Simulation summary

Crystal & Space group & System & experiment & Theory & Result \\
\hline
Cu3CdSbS5 & P21 & - & - & r²SCAN+rVV10 & crystallographic density D$_x$ 4.81 g/cc; energy relative to the most stable decomposition products 46 meV atom⁻¹; cohesive energy per atom 3.56 eV atom⁻¹; total density of states (TDOS) at E$_F$ 0.05 per eV per atom \\
Ru$_3$O$_6$H & #31 & - & - & r²SCAN & crystallographic density D$_x$ 6.84 g/cc; energy relative to the most stable decomposition products 36 meV atom⁻¹; cohesive energy per atom 4.93 eV atom⁻¹; total density of states (TDOS) at E$_F$ 0.28 per eV per atom \\
Fe$_4$O$_7$ & #15 & - & - & r²SCAN+U & crystallographic density D$_x$ 4.94 g/cc; energy relative to the most stable decomposition products 137 meV atom⁻¹ \\
TaRuBiO$_7$ & #14 & - & - & r²SCAN+rVV10 & crystallographic density D$_x$ 7.95 g/cc; cohesive energy per atom 5.54 eV atom⁻¹ \\
NbGaCoS$_4$ & #58 & - & - & r²SCAN+rVV10 & crystallographic density D$_x$ 4.33 g/cc; energy relative to the most stable decomposition products 46 meV atom⁻¹; cohesive energy per atom 4.78 eV atom⁻¹ \\
Bi$_3$CrAs & #2 & - & - & r²SCAN+rVV10 & crystallographic density D$_x$ 8.91 g/cc; energy relative to the most stable decomposition products 74 meV atom⁻¹; cohesive energy per atom 2.98 eV atom⁻¹; total density of states (TDOS) at E$_F$ 0.19 per eV per atom \\
YCoCdZn$_{3}$ & R3m & - & - & r²SCAN & crystallographic density D$_x$ 7.79 g/cc; cohesive energy per atom 2.60 eV atom⁻¹; total density of states (TDOS) at E$_F$ 0.163 per eV per atom \\
GdFeO3-type VLaO$_3$ & - & - & - & r²SCAN+U & crystallographic density D$_x$ 6.50 g/cc; energy relative to the most stable decomposition products -64 meV atom⁻¹ \\
Al$_2$Mn$_5$Si$_3$ & #139 & - & - & r²SCAN & crystallographic density D$_x$ 5.18 g/cc; energy relative to the most stable decomposition products 76 meV atom⁻¹; cohesive energy per atom 4.01 eV atom⁻¹; total density of states (TDOS) at E$_F$ 0.37 per eV per atom \\
PbPd$_8$ & #139 & - & - & r²SCAN & crystallographic density D$_x$ 12.43 g/cc; energy relative to the most stable decomposition products 5 meV atom⁻¹; cohesive energy per atom 4.09 eV atom⁻¹; total density of states (TDOS) at E$_F$ 1.13 per eV per atom \\
ZrSc$_4$N$_2$ & #36 & - & - & r²SCAN & crystallographic density D$_x$ 4.18 g/cc; energy relative to the most stable decomposition products 137 meV atom⁻¹; cohesive energy per atom 5.61 eV atom⁻¹; total density of states (TDOS) at E$_F$ 0.54 per eV per atom \\
CoGeMoSe$_6$ & #1 & - & - & r²SCAN+rVV10 & crystallographic density D$_x$ 5.76 g/cc; energy relative to the most stable decomposition products 53 meV atom⁻¹; cohesive energy per atom 3.89 eV atom⁻¹; total density of states (TDOS) at E$_F$ 0.18 per eV per atom \\
RuSrN & #131 & - & - & GGA-PBEsol & crystallographic density D$_x$ 6.34 g/cc; energy relative to the most stable decomposition products 135 meV atom⁻¹; total density of states (TDOS) at E$_F$ 0.62 per eV per atom \\
Cu3As2 & C2/m & - & - & r²SCAN+rVV10 & crystallographic density D$_x$ 7.12 g/cc; energy relative to the most stable decomposition products 14 meV atom⁻¹; cohesive energy per atom 3.69 eV atom⁻¹; total density of states (TDOS) at E$_F$ 0.24 per eV per atom \\
InNiPt$_2$ & #139 & - & - & r²SCAN & crystallographic density D$_x$ 15.33 g/cc; energy relative to the most stable decomposition products 45 meV atom⁻¹; cohesive energy per atom 4.96 eV atom⁻¹; total density of states (TDOS) at E$_F$ 0.46 per eV per atom \\
ZnRhW$_2$ & #59 & - & - & r²SCAN & crystallographic density D$_x$ 15.18 g/cc; energy relative to the most stable decomposition products 342 meV atom⁻¹; cohesive energy per atom 5.61 eV atom⁻¹; total density of states (TDOS) at E$_F$ 0.79 per eV per atom \\
MgTi4Fe2 & I4/mmm & - & - & r²SCAN & crystallographic density D$_x$ 4.88 g/cc; energy relative to the most stable decomposition products 204 meV atom⁻¹; cohesive energy per atom 4.18 eV atom⁻¹; total density of states (TDOS) at E$_F$ 0.91 per eV per atom \\
Mo$_4$Mg$_{15}$O$_{21}$ & #193 & - & - & r²SCAN+U & crystallographic density D$_x$ 4.46 g/cc; energy relative to the most stable decomposition products 49 meV atom⁻¹ \\
Cu4TaO4 & P2 & - & - & r²SCAN & crystallographic density D$_x$ 7.17 g/cc; energy relative to the most stable decomposition products 51 meV atom⁻¹; cohesive energy per atom 5.29 eV atom⁻¹; total density of states (TDOS) at E$_F$ 0.03 per eV per atom \\
Ta$_3$InN$_6$ & #63 & - & - & r²SCAN & crystallographic density D$_x$ 9.22 g/cc; energy relative to the most stable decomposition products 214 meV atom⁻¹; cohesive energy per atom 6.33 eV atom⁻¹ \\
MgSi$_2$Se$_5$ & #12 & - & - & r²SCAN+rVV10 & crystallographic density D$_x$ 4.05 g/cc; energy relative to the most stable decomposition products 72 meV atom⁻¹; cohesive energy per atom 3.81 eV atom⁻¹ \\
BiGeRuO7 & P1 & - & - & r²SCAN+rVV10 & crystallographic density D$_x$ 6.36 g/cc; energy relative to the most stable decomposition products 28 meV atom⁻¹; cohesive energy per atom 4.62 eV atom⁻¹; total density of states (TDOS) at E$_F$ 0.09 per eV per atom \\
Pt$_2$TaB & #63 & spin-paired calculation & - & r²SCAN & crystallographic density D$_x$ 18.12 g/cc; cohesive energy per atom 6.96 eV atom⁻¹; total density of states (TDOS) at E$_F$ 0.588 per eV per atom \\
NaSiB$_3$ & #166 & - & - & r²SCAN & crystallographic density D$_x$ 2.35 g/cc; cohesive energy per atom 5.02 eV atom⁻¹ \\
In$_2$PtGeS$_5$ & #2 & - & - & r²SCAN+rVV10 & crystallographic density D$_x$ 5.76 g/cc; energy relative to the most stable decomposition products 36 meV atom⁻¹; cohesive energy per atom 4.07 eV atom⁻¹ \\
CaBi2ZrS6 & C2 & - & - & r²SCAN & crystallographic density D$_x$ 4.62 g/cc; energy relative to the most stable decomposition products 26 meV atom⁻¹; cohesive energy per atom 4.23 eV atom⁻¹ \\
AlCuYP & #129 & - & - & r²SCAN+rVV10 & crystallographic density D$_x$ 4.65 g/cc; energy relative to the most stable decomposition products 278 meV atom⁻¹; cohesive energy per atom 4.72 eV atom⁻¹; total density of states (TDOS) at E$_F$ 0.26 per eV per atom \\
Nb$_{21}$CrO$_{17}$ & #123 & - & - & r²SCAN & crystallographic density D$_x$ 7.34 g/cc; cohesive energy per atom 6.66 eV atom⁻¹; total density of states (TDOS) at E$_F$ 0.395 per eV per atom \\
MoNbZrS$_5$ & #63 & - & - & r²SCAN+rVV10 & crystallographic density D$_x$ 4.82 g/cc; energy relative to the most stable decomposition products 34 meV atom⁻¹; cohesive energy per atom 5.63 eV atom⁻¹; total density of states (TDOS) at E$_F$ 0.03 per eV per atom \\
Tm$_2$S$_3$ & #12 & - & Tm2S3 (phase not stated): density 6.27 g/cm³ (pycnometry) & r²SCAN & crystallographic density D$_x$ 5.90 g/cc; energy relative to the most stable decomposition products 49 meV atom⁻¹ \\
LaSbS & #129 & - & - & rev-vdW-DF2 & crystallographic density D$_x$ 6.19 g/cc; energy relative to the most stable decomposition products -79 meV atom⁻¹; total density of states (TDOS) at E$_F$ 0.10 per eV per atom \\
Si$_3$P$_4$ & #164 & - & - & r²SCAN+rVV10 & crystallographic density D$_x$ 2.62 g/cc; cohesive energy per atom 4.23 eV atom⁻¹ \\